r2SCAN+D3(BJ) gives triclinic Ga3AlIn2Se6 in P1, #1 (P1 order) (remark: doubtful: it includes the strain energy of another functional's geometry) an energy relative to the Cm ordering of 0.939 meV atom⁻¹. HSE03 gives tetragonal Mo8V in I4/mmm, #139 an average DOS within approximately ±0.2 eV of the Fermi level of 0.442 states/eV per atom.